amorphous InGaZnO4 with a low mass density of 5.24 g cm⁻³, O atom (bonded to 1 In, 1 Ga and 1 Zn; 3.54 Å from the defect) at interstitial H (charge +1; as a hydroxyl; nearest metals Zn at 2.5 Å, Zn at 2.6 Å, Zn at 2.6 Å, In at 2.7 Å and In at 3.2 Å) by LAK on r2SCAN geometries (remark: such values missed their lab check; a learned potential made the glass; includes a lasting rearrangement of the glass) => ¹⁷O quadrupolar coupling constant C_Q 3.79 MHz